Computed values

Formula; Case; Theory; Remark; Length of the new C-H bond in the product [Å]
(2×1)-reconstructed diamond(100), dimer atoms each terminated by one H; "etch step (*C)CH3 → *CH + CH2(g) (CH2 leaving; once the site has reacted with 2 H2), supercell cross-section 1.01 nm²"; r²SCAN+rVV10; may include the relief of strain in an etched pit; 1.06